First-principles data

Compound, Space group, Method, Result
PbF3 (lead fluoride), "Pmn2_1, no. 31", HSE06+D3, theoretical lowest direct bandgap 3.15 eV; theoretical E_g^SOC 3.13 eV; calculated density 7.70 g/cm3; decomposition energy ΔE_d (compound minus competing phases) 11 meV/atom
NiPdSi, P4/nmm, DFT (r2SCAN), calculated density 8.51 g/cm3; decomposition energy ΔE_d (compound minus competing phases) -42 meV/atom; E_coh 5.12 eV atom⁻¹; density of states at the Fermi level 0.13 per eV per atom